## Cd1 K1 Sc1 Te3 in #63, (041)-oriented surface
r²SCAN+rVV10 results
surface energy: 0.40 J m⁻²

## stannite Cu$_2$ZnSiTe$_4$ in #121, (001)-oriented surface
r²SCAN results
surface energy: 0.38 J m⁻²